a MoTeS/PtS<sub>2</sub> van der Waals heterostructure was studied in r2SCAN+rVV10 with HSE06 band edges (remark: this method failed a lab check: barrier for holes), where its valence-band edge of the bottom layer above that of the top layer equals -0.684 eV.
Within r2SCAN+rVV10 with HSE06 band edges, a PtTeS/GaSe van der Waals heterostructure (remark: this method failed a lab check: barrier for holes) is found to have a valence-band edge of the bottom layer above that of the top layer of 0.015 eV.